Task: estimate the PBEsol result for Zr3Ti3C4 (zirconium titanium carbide) (space group P3m1, No. 156).
Answer: density 5.623 g/cm³, mean NN distance 2.168 angstrom, length of lattice vector a 3.176 angstrom and first-shell ⟨d⟩ at the Zr site 2.263 angstrom